DFT results

r²SCAN gives YPd2Pt (Cmcm) a net magnetization of 0.00 Bohr magnetons per atom.